Computed values

| Formula | Space group | Method | Refractive index at 589 nm (along a) | Refractive index at 589 nm (along b) | Refractive index at 589 nm (perpendicular to the ab plane) |
|---|---|---|---|---|---|
| monoclinic Tl3LaY2Se6 | C2/m, no. 12 | r²SCAN+rVV10 shifted to the HSE06 gap | 2.93 | 2.93 | 3.03 |